First-principles data

We ran vdW-DF3-opt1 on Au3Pd (P63/mmc) and found that its DOS near EF (about ±0.2 eV) is 0.316 states/eV per atom. When monoclinic Pd₅Sn (C2/m) (+3% (010) biaxial strain, out-of-plane dimension fixed) is calculated with r²SCAN, the DOS near EF (about ±0.2 eV) is 0.672 states/eV per atom, the E(ε) − E(0) is 29.35 meV per atom and the mean in-plane stress σ∥ (positive = tensile) is 9.133 GPa.